monoclinic Ga$_7$InP$_5$As$_3$ [Cm] was studied in DFT (PBEsol), where its isotropic shear modulus μ (Hill approximation) equals 45.77 GPa, its VRH Young's modulus equals 114.4 GPa, its Poisson's ratio (Voigt–Reuss–Hill average) equals 0.249 and its H$_V$ (empirical estimate) equals 6.912 GPa.
Within AM05, KLi2As [Pmmn] is found to have an isotropic shear modulus μ (Hill approximation) of 12.90 GPa, a VRH Young's modulus of 31.88 GPa, a Poisson's ratio (Voigt–Reuss–Hill average) of 0.235, a speed of sound (longitudinal, polycrystalline) of 4.052 km s⁻¹, a polycrystalline transverse sound velocity of 2.384 km s⁻¹ and an elastic Debye temperature θ$_D$ of 275.1 K.
Within rVV10, trigonal YHBrI [P-3m1] is found to have an isotropic shear modulus μ (Hill approximation) of 17.08 GPa, a VRH Young's modulus of 43.09 GPa, an elastic constant C$_{11}$ of 88.60 GPa, an elastic constant C$_{12}$ of 23.97 GPa and an elastic constant C$_{13}$ of 9.89 GPa.
Within MACE-MPA-0 (machine-learned potential), Ca2Pb3As3O12Br [P63/m] is found to have an isotropic shear modulus μ (Hill approximation) of 26.30 GPa, a VRH Young's modulus of 68.55 GPa, an elastic constant C$_{11}$ of 89.02 GPa, an elastic constant C$_{12}$ of 32.24 GPa, an elastic constant C$_{13}$ of 43.97 GPa and an elastic constant C$_{33}$ of 111.7 GPa.
Within SevenNet-0 (machine-learned potential), orthorhombic AlNi$_5$ [Pmmn] is found to have an isotropic shear modulus μ (Hill approximation) of 70.29 GPa, a VRH Young's modulus of 189.2 GPa, a Poisson's ratio (Voigt–Reuss–Hill average) of 0.346, a speed of sound (longitudinal, polycrystalline) of 6.097 km s⁻¹, a polycrystalline transverse sound velocity of 2.960 km s⁻¹ and an elastic Debye temperature θ$_D$ of 444.5 K.
tetragonal CuRh$_5$Fe$_4$ [P4/mmm] was studied in PET-OMat-S (machine-learned potential), where its isotropic shear modulus μ (Hill approximation) equals 65.06 GPa, its VRH Young's modulus equals 174.0 GPa, its elastic constant C$_{11}$ equals 217.4 GPa, its elastic constant C$_{12}$ equals 166.8 GPa, its elastic constant C$_{13}$ equals 153.3 GPa and its elastic constant C$_{33}$ equals 221.4 GPa.
Within DFT (r2SCAN), AgZnGaSe3 [P1] is found to have an isotropic shear modulus μ (Hill approximation) of 21.77 GPa, a VRH Young's modulus of 58.23 GPa, a Poisson's ratio (Voigt–Reuss–Hill average) of 0.338, a speed of sound (longitudinal, polycrystalline) of 4.020 km s⁻¹, a polycrystalline transverse sound velocity of 1.990 km s⁻¹ and an elastic Debye temperature θ$_D$ of 230.0 K.
trigonal CuAgCo$_2$ [P3m1] was studied in SevenNet-l3i5 (machine-learned potential), where its isotropic shear modulus μ (Hill approximation) equals 45.98 GPa, its VRH Young's modulus equals 125.7 GPa, its elastic constant C$_{11}$ equals 238.8 GPa, its elastic constant C$_{12}$ equals 151.0 GPa, its elastic constant C$_{13}$ equals 92.83 GPa and its elastic constant C$_{33}$ equals 264.4 GPa.
Within optPBE-vdW, monoclinic La$_2$C$_2$N$_4$ClF [Pm] is found to have an isotropic shear modulus μ (Hill approximation) of 31.83 GPa, a VRH Young's modulus of 83.70 GPa, a Γ-point frequency of the computational cell's topmost phonon branch of 2041 cm^-1, a Poisson's ratio (Voigt–Reuss–Hill average) of 0.315, a speed of sound (longitudinal, polycrystalline) of 5.172 km s⁻¹ and a polycrystalline transverse sound velocity of 2.688 km s⁻¹.
monoclinic Ni$_2$CoFe$_6$Mn$_6$ [Cm] was studied in MEAM (force field), where its isotropic shear modulus μ (Hill approximation) equals 50.93 GPa, its VRH Young's modulus equals 138.4 GPa, its Γ-point frequency of the computational cell's topmost phonon branch equals 254.0 cm^-1, its alloy formation enthalpy from the R3m parent compounds Mn$_2$Fe$_2$Ni and Mn$_2$Fe$_2$Co equals 0.140 meV atom⁻¹, its Poisson's ratio (Voigt–Reuss–Hill average) equals 0.358 and its speed of sound (longitudinal, polycrystalline) equals 5.422 km s⁻¹.
Within PET-OMat-S (machine-learned potential), hexagonal Ga$_2$Fe$_6$B [P-62m] is found to have an isotropic shear modulus μ (Hill approximation) of 69.73 GPa, a VRH Young's modulus of 178.6 GPa, an elastic constant C$_{11}$ of 220.0 GPa, an elastic constant C$_{12}$ of 112.3 GPa, an elastic constant C$_{13}$ of 91.67 GPa and an elastic constant C$_{33}$ of 194.4 GPa.
hexagonal In$_3$IrCa$_3$Ge$_2$ [P-62m] was studied in PET-OMAD-S (machine-learned potential), where its isotropic shear modulus μ (Hill approximation) equals 37.63 GPa, its VRH Young's modulus equals 94.45 GPa, its elastic constant C$_{11}$ equals 106.0 GPa, its elastic constant C$_{12}$ equals 29.05 GPa, its elastic constant C$_{13}$ equals 53.18 GPa and its elastic constant C$_{33}$ equals 97.76 GPa.
VW2Si6 [Immm] was studied in PET-OMat-S (machine-learned potential), where its isotropic shear modulus μ (Hill approximation) equals 151.0 GPa, its VRH Young's modulus equals 361.5 GPa, its Poisson's ratio (Voigt–Reuss–Hill average) equals 0.197, its speed of sound (longitudinal, polycrystalline) equals 7.043 km s⁻¹, its polycrystalline transverse sound velocity equals 4.327 km s⁻¹ and its elastic Debye temperature θ$_D$ equals 598.1 K.
orthorhombic Ra$_4$TeSH$_4$ [Cmmm] was studied in DFT (r2SCAN), where its isotropic shear modulus μ (Hill approximation) equals 13.87 GPa, its VRH Young's modulus equals 36.38 GPa, its alloy formation enthalpy from the I4/mmm parent compounds Ra$_2$TeH$_2$ and Ra$_2$SH$_2$ equals 24.68 meV atom⁻¹, its Poisson's ratio (Voigt–Reuss–Hill average) equals 0.312, its speed of sound (longitudinal, polycrystalline) equals 2.810 km s⁻¹ and its polycrystalline transverse sound velocity equals 1.470 km s⁻¹.
Within PET-OMat-S+D3(BJ) (machine-learned potential), rhombohedral NiPtHf$_2$Si$_2$ [R3m] is found to have an isotropic shear modulus μ (Hill approximation) of 85.08 GPa, a VRH Young's modulus of 219.8 GPa, an elastic constant C$_{11}$ of 287.1 GPa, an elastic constant C$_{12}$ of 126.8 GPa, an elastic constant C$_{13}$ of 113.5 GPa and an elastic constant C$_{33}$ of 299.9 GPa.
Within PET-MAD-S 1.6 (machine-learned potential), tetragonal Ag$_2$MgI$_4$ [I-42m] is found to have an isotropic shear modulus μ (Hill approximation) of 5.24 GPa, a VRH Young's modulus of 13.88 GPa, an elastic constant C$_{11}$ of 17.28 GPa, an elastic constant C$_{12}$ of 9.48 GPa, an elastic constant C$_{13}$ of 12.04 GPa and an elastic constant C$_{33}$ of 17.27 GPa.
Within MACE-MPA-0 (machine-learned potential), orthorhombic AlGa$_2$Au$_3$ [Pmmn] is found to have an isotropic shear modulus μ (Hill approximation) of 12.74 GPa, a VRH Young's modulus of 36.14 GPa, a Poisson's ratio (Voigt–Reuss–Hill average) of 0.419, a speed of sound (longitudinal, polycrystalline) of 2.776 km s⁻¹, a polycrystalline transverse sound velocity of 1.038 km s⁻¹ and an elastic Debye temperature θ$_D$ of 134.5 K.
tetragonal AlAgAu$_2$ [P4/mmm] was studied in PET-OMat-S (machine-learned potential), where its isotropic shear modulus μ (Hill approximation) equals 22.18 GPa, its VRH Young's modulus equals 62.36 GPa, its elastic constant C$_{11}$ equals 125.3 GPa, its elastic constant C$_{12}$ equals 105.3 GPa, its elastic constant C$_{13}$ equals 103.8 GPa and its elastic constant C$_{33}$ equals 118.8 GPa.
trigonal NiRh$_2$ [P-3m1] was studied in MACE-MPA-0 (machine-learned potential), where its isotropic shear modulus μ (Hill approximation) equals 122.6 GPa, its VRH Young's modulus equals 316.2 GPa, its elastic constant C$_{11}$ equals 442.4 GPa, its elastic constant C$_{12}$ equals 175.6 GPa, its elastic constant C$_{13}$ equals 145.8 GPa and its elastic constant C$_{33}$ equals 437.2 GPa.
monoclinic Cu$_3$Co$_3$Ni$_5$ [Cm] was studied in EAM (force field), where its isotropic shear modulus μ (Hill approximation) equals 74.68 GPa, its VRH Young's modulus equals 194.9 GPa, its Γ-point frequency of the computational cell's topmost phonon branch equals 294.2 cm^-1, its alloy formation enthalpy from the C2/m parent compounds Ni$_5$Cu$_6$ and Ni$_5$Co$_6$ equals 8.181 meV atom⁻¹, its Poisson's ratio (Voigt–Reuss–Hill average) equals 0.305 and its speed of sound (longitudinal, polycrystalline) equals 5.466 km s⁻¹.
cubic AlLa$_3$O [Pm-3m] was studied in MACE-MPA-0 (machine-learned potential), where its isotropic shear modulus μ (Hill approximation) equals 37.32 GPa, its VRH Young's modulus equals 94.89 GPa, its elastic constant C$_{11}$ equals 128.0 GPa, its elastic constant C$_{12}$ equals 39.74 GPa, its elastic constant C$_{44}$ equals 33.35 GPa and its Poisson's ratio (Voigt–Reuss–Hill average) equals 0.271.
Within EAM (force field), orthorhombic Pt$_3$AlCu$_2$Ti$_4$ [Amm2] is found to have an isotropic shear modulus μ (Hill approximation) of 35.74 GPa, a VRH Young's modulus of 98.50 GPa, a Γ-point frequency of the computational cell's topmost phonon branch of 296.5 cm^-1, an alloy formation enthalpy from the I4mm parent compounds Ti$_2$CuAl$_2$ and Ti$_2$CuPt$_2$ of 26.33 meV atom⁻¹, a Poisson's ratio (Voigt–Reuss–Hill average) of 0.378 and a speed of sound (longitudinal, polycrystalline) of 4.242 km s⁻¹.
Within PET-OMAD-S (machine-learned potential), tetragonal Zn$_2$Pd$_4$Ca [I4/mmm] is found to have an isotropic shear modulus μ (Hill approximation) of 25.26 GPa, a VRH Young's modulus of 70.93 GPa, an elastic constant C$_{11}$ of 145.7 GPa, an elastic constant C$_{12}$ of 133.5 GPa, an elastic constant C$_{13}$ of 85.92 GPa and an elastic constant C$_{33}$ of 204.2 GPa.
monoclinic Ti$_8$C$_3$N$_2$ [C2/m] was studied in PET-MAD-S 1.6 (machine-learned potential), where its isotropic shear modulus μ (Hill approximation) equals 119.1 GPa, its VRH Young's modulus equals 290.2 GPa, its Poisson's ratio (Voigt–Reuss–Hill average) equals 0.218, its speed of sound (longitudinal, polycrystalline) equals 8.361 km s⁻¹, its polycrystalline transverse sound velocity equals 5.019 km s⁻¹ and its elastic Debye temperature θ$_D$ equals 720.4 K.
Within DFT (PBEsol), orthorhombic TaYN$_2$O [Ima2] is found to have an isotropic shear modulus μ (Hill approximation) of 107.3 GPa, a VRH Young's modulus of 277.7 GPa, a Poisson's ratio (Voigt–Reuss–Hill average) of 0.294, a speed of sound (longitudinal, polycrystalline) of 6.575 km s⁻¹, a polycrystalline transverse sound velocity of 3.548 km s⁻¹ and an elastic Debye temperature θ$_D$ of 511.7 K.
Within PET-OMat-S (machine-learned potential), tetragonal ZnRu$_5$Ta$_4$ [P4/mmm] is found to have an isotropic shear modulus μ (Hill approximation) of 63.13 GPa, a VRH Young's modulus of 172.9 GPa, an elastic constant C$_{11}$ of 266.2 GPa, an elastic constant C$_{12}$ of 209.0 GPa, an elastic constant C$_{13}$ of 183.9 GPa and an elastic constant C$_{33}$ of 299.4 GPa.
orthorhombic MoNb$_3$N$_4$ [Amm2] was studied in MACE-MPA-0 (machine-learned potential), where its isotropic shear modulus μ (Hill approximation) equals 164.4 GPa, its VRH Young's modulus equals 433.5 GPa and its Poisson's ratio (Voigt–Reuss–Hill average) equals 0.319.
hexagonal In$_3$NiCa$_3$Ge$_2$ [P-62m] was studied in PET-OMat-S (machine-learned potential), where its isotropic shear modulus μ (Hill approximation) equals 30.86 GPa, its VRH Young's modulus equals 76.82 GPa, its elastic constant C$_{11}$ equals 88.43 GPa, its elastic constant C$_{12}$ equals 22.26 GPa, its elastic constant C$_{13}$ equals 40.26 GPa and its elastic constant C$_{33}$ equals 68.83 GPa.
Within PET-OMat-S (machine-learned potential), tetragonal VHf$_2$Ge$_2$ [P4/mbm] is found to have an isotropic shear modulus μ (Hill approximation) of 85.99 GPa, a VRH Young's modulus of 215.5 GPa, an elastic constant C$_{11}$ of 236.9 GPa, an elastic constant C$_{12}$ of 125.5 GPa, an elastic constant C$_{13}$ of 87.68 GPa and an elastic constant C$_{33}$ of 235.6 GPa.
Within PET-MAD-S 1.6 (machine-learned potential), tetragonal Ru$_4$Sc$_5$ZrMg$_2$ [I4/mmm] is found to have an isotropic shear modulus μ (Hill approximation) of 47.11 GPa, a VRH Young's modulus of 117.0 GPa, a Γ-point frequency of the computational cell's topmost phonon branch of 313.4 cm^-1, an alloy formation enthalpy from the P4/mmm parent compounds MgSc$_3$Ru$_2$ and MgZr$_3$Ru$_2$ of -42.01 meV atom⁻¹, a Poisson's ratio (Voigt–Reuss–Hill average) of 0.242 and a speed of sound (longitudinal, polycrystalline) of 4.989 km s⁻¹.
rhombohedral Al$_2$Cu$_3$Pt$_2$ [R3m] was studied in EAM (force field) (remark: doubtful: it relaxed to a cell whose proportions differ from the given one's by over 8%), where its isotropic shear modulus μ (Hill approximation) equals 39.89 GPa, its VRH Young's modulus equals 108.7 GPa, its elastic constant C$_{11}$ equals 209.1 GPa, its elastic constant C$_{12}$ equals 113.4 GPa, its elastic constant C$_{13}$ equals 84.94 GPa and its elastic constant C$_{33}$ equals 200.3 GPa.
rhombohedral AlSc$_2$LaO$_6$ [R3] was studied in SevenNet-l3i5+D3(BJ) (machine-learned potential), where its isotropic shear modulus μ (Hill approximation) equals 79.07 GPa, its VRH Young's modulus equals 204.7 GPa, its elastic constant C$_{11}$ equals 310.1 GPa, its elastic constant C$_{12}$ equals 131.8 GPa, its elastic constant C$_{13}$ equals 97.97 GPa and its elastic constant C$_{33}$ equals 238.8 GPa.